With LDA, we obtain for ordered CuGa0.5Al0.5Te2 (I-4) a volume of 26.0 Å³ per atom.
Calculations on Ca2PdAl3 (R-3m) with rev-vdW-DF2 yield a volume of 20.2 Å³ per atom.